Simulation summary

With r2SCAN, we obtain for niobium disilicide (space group #180) (C40 structure, uniaxial tension along [2-1-10], all other stress components relaxed) a lateral strain ε_lat normal to the plane containing the load axis and [0001] at 1% longitudinal tensile strain of -0.1 %, a lateral strain ε_lat normal to the plane containing the load axis and [0001] at 2.5% longitudinal tensile strain of -0.3 %, a lateral strain ε_lat normal to the plane containing the load axis and [0001] at 5% longitudinal tensile strain of -0.6 %, a lateral strain ε_lat normal to the plane containing the load axis and [0001] at 7.5% longitudinal tensile strain of -0.9 %, a lateral strain ε_lat normal to the plane containing the load axis and [0001] at 10% longitudinal tensile strain of -1.0 % and a lateral strain ε_lat normal to the plane containing the load axis and [0001] at 12.5% longitudinal tensile strain of -1.3 %.
With r2SCAN, we obtain for tantalum trialuminide (space group #139) (D0₂₂ structure, uniaxial compression along [100], other stresses relaxed) a lateral strain ε_lat normal to the plane containing the load axis and [010] at 0.8% longitudinal compressive strain of 0.1 %, a lateral strain ε_lat normal to the plane containing the load axis and [010] at 2% longitudinal compressive strain of 0.3 %, a lateral strain ε_lat normal to the plane containing the load axis and [010] at 4% longitudinal compressive strain of 0.7 %, a lateral strain ε_lat normal to the plane containing the load axis and [010] at 6% longitudinal compressive strain of 1.1 %, a lateral strain ε_lat normal to the plane containing the load axis and [010] at 8% longitudinal compressive strain of 1.6 % and a lateral strain ε_lat normal to the plane containing the load axis and [010] at 10% longitudinal compressive strain of 2.2 %.
Calculations on silicon carbide (space group #216) ([100] compression with full transverse and shear relaxation) with r2SCAN yield a lateral strain ε_lat normal to the plane containing the load axis and [010] at 0.8% longitudinal compressive strain of 0.2 %, a lateral strain ε_lat normal to the plane containing the load axis and [010] at 2% longitudinal compressive strain of 0.5 %, a lateral strain ε_lat normal to the plane containing the load axis and [010] at 4% longitudinal compressive strain of 1.1 %, a lateral strain ε_lat normal to the plane containing the load axis and [010] at 6% longitudinal compressive strain of 1.7 %, a lateral strain ε_lat normal to the plane containing the load axis and [010] at 8% longitudinal compressive strain of 2.4 % and a lateral strain ε_lat normal to the plane containing the load axis and [010] at 10% longitudinal compressive strain of 3.1 %.
Calculations on tin (space group #141) (β-Sn structure, uniaxial tension along [110], other stress components relaxed) with r2SCAN yield a transverse strain along [001] at 15% tensile strain of -2.9 %.
Calculations on an ordered alloy with Pb substituting for 1 of 16 Mo atoms in molybdenum (space group #229) (Mo15Pb cell in Pm-3m, no net charge, uniaxial-stress tension in [100], other stress components zero) with r2SCAN yield a transverse strain along [010] at 1% tensile strain of -0.3 %, a transverse strain along [010] at 2.5% tensile strain of -0.7 %, a transverse strain along [010] at 5% tensile strain of -1.4 %, a transverse strain along [010] at 7.5% tensile strain of -2.2 %, a transverse strain along [010] at 10% tensile strain of -2.9 % and a transverse strain along [010] at 12.5% tensile strain of -3.8 %.
Calculations on tungsten carbide (space group #187) (WC structure, uniaxial tensile stress along [2-1-10] superimposed on a constant 4 GPa hydrostatic pressure, stress and strain measured from the pressurized state) with r2SCAN yield a lateral strain ε_lat normal to the plane containing the load axis and [0001] at 15% longitudinal tensile strain of -4.7 %, a lateral strain ε_lat normal to the plane containing the load axis and [0001] at 17.5% longitudinal tensile strain of -5.5 %, a lateral strain ε_lat normal to the plane containing the load axis and [0001] at 20% longitudinal tensile strain of -6.4 %, a lateral strain ε_lat normal to the plane containing the load axis and [0001] at 22.5% longitudinal tensile strain of -7.5 %, a lateral strain ε_lat normal to the plane containing the load axis and [0001] at 25% longitudinal tensile strain of -8.8 % and a lateral strain ε_lat normal to the plane containing the load axis and [0001] at 27.5% longitudinal tensile strain of -10.2 %.
With r2SCAN, we obtain for tantalum disilicide (space group #180) (C40 structure, uniaxial tension along [10-10], all other stress components relaxed) a transverse strain along [-12-10] at 1% tensile strain of -0.1 %, a transverse strain along [-12-10] at 2.5% tensile strain of -0.4 %, a transverse strain along [-12-10] at 5% tensile strain of -0.8 %, a transverse strain along [-12-10] at 7.5% tensile strain of -1.2 %, a transverse strain along [-12-10] at 10% tensile strain of -1.7 % and a transverse strain along [-12-10] at 12.5% tensile strain of -2.1 %.